Calculated properties

isolated Ta(ads) on biaxially strained Ru(0001) (ε = −1.5%, compressive); transition-state theory on PBEsol with r2SCAN+rVV10's prefactor (remark: not checked against measurements); rate per path of hopping in the easiest direction (25 °C) 2500 s⁻¹; rate per path of hopping in the easiest direction (100 °C) 160000 s⁻¹; rate per path of hopping in the easiest direction (250 °C) 1.7e+07 s⁻¹; rate per path of hopping in the easiest direction (400 °C) 2.3e+08 s⁻¹
isolated Pb adatom on NH-terminated TiN(111) (1 ML NH on the sites of the next N layer); transition-state theory on r2SCAN+rVV10 (remark: this method missed its lab check on barriers; an idealized termination); rate per path of hopping in the easiest direction (25 °C) 870000 s⁻¹; rate per path of hopping in the easiest direction (100 °C) 1.9e+07 s⁻¹; rate per path of hopping in the easiest direction (250 °C) 6.5e+08 s⁻¹; rate per path of hopping in the easiest direction (400 °C) 4.6e+09 s⁻¹
one adsorbed Zr atom on an Cu(110) substrate; transition-state theory on PBEsol with r2SCAN+rVV10's prefactor (remark: the same calculation in r2SCAN+rVV10 missed its lab check on barriers; the adatom is metastable, as it's lower once it enters or rearranges the surface; only a scale, as the barrier is under 3 kT); rate per path of hopping in the easiest direction (25 °C) 5e+11 s⁻¹; rate per path of hopping in the easiest direction (100 °C) 6.4e+11 s⁻¹; rate per path of hopping in the easiest direction (250 °C) 8.5e+11 s⁻¹; rate per path of hopping in the easiest direction (400 °C) 1e+12 s⁻¹
one adsorbed Pd atom on an Pt(111) substrate; transition-state theory on r2SCAN+rVV10 (remark: this method missed its lab check on barriers; the program warned about an electronic state); rate per path of hopping in the easiest direction (25 °C) 1.2e+08 s⁻¹; rate per path of hopping in the easiest direction (100 °C) 8.7e+08 s⁻¹; rate per path of hopping in the easiest direction (250 °C) 8.4e+09 s⁻¹; rate per path of hopping in the easiest direction (400 °C) 3e+10 s⁻¹